Calculated properties

According to DFT-LDA, a neutral vacant S site ($\mathrm{Va_{S}}$) (site 2 of 2) in Mo$_2$S$_2$SeTe (P3m1, No. 156) (24 atoms/cell) has a net spin magnetic moment per cell of 0.002 μB and a maximum local spin moment of 0.001 μB.